compound, space group, system, functional, remark, result
Mn₂Sr₂OSe₂F₂, "I4/mmm, #139", -, PBEsol+DMFT, -, long-time d-shell moment in the paramagnet (maximum over sites) 4.788 μB; largest instantaneous d-shell magnetic moment 4.811 μB
Ni4Au2Si7, C2/m, "(001) surface, 22.4 Å film", r²SCAN+SOC, -, theoretical energy gap 0.00 eV
AgAuCuSn, P3m1, -, PET-OMat-S (machine-learned potential), -, lowest optical phonon frequency at Γ (imaginary shown as negative) 84.44 1/cm
Ni₂CoW₂Si₄, "Imm2, #44", -, r2SCAN, -, K0 200 GPa
Hf₄C₂AsTe(112̄0) slab, "P6̄m2, #187", 3.4 Å slab, HSE12s, -, workfunction 4.22 eV
AlAuCa, "P6̄2m, #189", -, r2SCAN, -, volume 21.3 Å3/atom
TlNiO3, Pnma, "(001) surface, 5.2 Å film", PBEsol, -, magnetization M 0.19 μ_B/atom
Ga₂AgNaSe₄, "I4̄, #82", -, r2SCAN, -, K0 45 GPa
galena (lead sulphide), -, "neutral native Pb interstitial (Pbᵢ), 32-atom cell, Pb-rich growth conditions", WC, doubtful: it includes the strain energy of another functional's geometry, defect formation energy 3.17 eV
Hf5AgSn3, P63/mcm, "neutral Hf-on-Ag antisite, 36-atom cell, from the pure elements", r2SCAN, -, defect formation energy 1.15 eV
SnGaBa₂As, "P2₁/m, #11", -, HSE06, -, theoretical energy gap 0.28 eV
LaMn2B2, Fmmm, -, PBEsol, -, D(E) averaged from about 0.4 eV below to about 0.4 eV above EF 0.777 states/eV per atom; spin polarisation in the vicinity of the Fermi level -8.93 %; maximum local spin moment 1.390 μB